Q: What does optB88-vdW//r²SCAN+rVV10 give for the reaction Hf(MeCp)2Me(OMe) → Hf(MeCp)2(OMe)* + Me* (Hf(MeCp)2Me(OMe) = methoxo(methyl)bis(methylcyclopentadienyl)hafnium) at a full inhibitor layer of trimethoxy(propyl)silane (bound by Si(nPr)(OMe)3 → SiC5H13O2* + CH2O* + ½ H2; 2.0 per nm²), less one molecule per cell, on bare tungsten(110) (1.48 nm² cell) (remark: not checked against measurements; from a constrained structure, not a true saddle; the reference layer relaxed to a lower form)?
A: The ETS relative to the separated reactants is -1.06 eV, the activation energy from the adsorbed state is 0.56 eV and the inhibitor-induced shift in transition-state energy (inhibited minus uninhibited surface, each at its best site) is 1.35 eV.

Q: What does optB88-vdW//r²SCAN+rVV10 give for the reaction [C5H13O2Si]* + Mo(CO)6 → [C5H13O2Si]Mo(CO)5* + CO at a full inhibitor layer of trimethoxy(propyl)silane (bound by Si(nPr)(OMe)3 + H* → SiC5H13O2* + CH4O; 2.8 per nm²), less one molecule per cell, on amorphous SiO2 with 4.1 OH per nm² (1.45 nm² cell) (remark: not checked against measurements; one patch of a glass that a learned potential made; the slab has a lower form)?
A: The ETS relative to the separated reactants is 0.68 eV, the activation energy from the adsorbed state is 1.61 eV, the energy of the adsorbed products relative to the separated reactants is 0.22 eV and the ΔEr for non-interacting reactants going to non-interacting products is 0.45 eV.

Task: estimate the optB88-vdW//r²SCAN+rVV10 result for the reaction [C6H13S]* + HfCp(NMe2)3 → NMe2* + [C6H13S]Hf(C5H5)(NMe2)2 (HfCp(NMe2)3 = (cyclopentadienyl)tris(dimethylamido)hafnium) at a full inhibitor layer of hexanethiol (bound by HexSH → C6H13S* + ½ H2; 5.7 per nm²), less one molecule per cell, on bare Ru(0001) (1.57 nm² cell) (remark: not checked against measurements; from a constrained structure, not a true saddle).
Answer: ETS relative to the separated reactants 5.34 eV and activation energy from the adsorbed state 6.33 eV

Task: estimate the rev-vdW-DF2//r²SCAN+rVV10 result for the reaction N-[C3H7Cl2Si]* + Ru(EtCp)2 → N-Ru(EtCp)* + [C3H7Cl2Si]EtCp (Ru(EtCp)2 = bis(ethylcyclopentadienyl)ruthenium) at a full inhibitor layer of trichloro(propyl)silane (bound by Si(nPr)Cl3 + H* → SiC3H7Cl2* + HCl; 2.6 per nm²), less one molecule per cell, on a-Si3N4 surface bearing 4.3 NH2 groups and 4.3 NH groups per nm² (1.16 nm² cell) (remark: not checked against measurements; a spectator ligand has slipped on or left its metal; from a constrained structure, not a true saddle; its edge-sharing tetrahedra may be unusually reactive; one patch of a glass that a learned potential made; the slab has a lower form).
Answer: ETS relative to the separated reactants 3.03 eV and activation energy from the adsorbed state 3.70 eV

Q: What does optB88-vdW//r²SCAN+rVV10 give for the reaction [CHO2]* + Mo(CO)6 → [CHO2]Mo(CO)5* + CO at a full inhibitor layer of HCOOH (bound by HCOOH + OH* → CHO2* + H2O; 4.5 per nm²) on a-Al2O3 with a surface OH coverage of 7.2 per nm² (1.11 nm² cell) (remark: not checked against measurements; one patch of a glass that a learned potential made; the slab has a lower form)?
A: The ETS relative to the separated reactants is 0.55 eV, the activation energy from the adsorbed state is 1.30 eV, the energy of the adsorbed products relative to the separated reactants is -0.02 eV and the ΔEr for non-interacting reactants going to non-interacting products is 0.13 eV.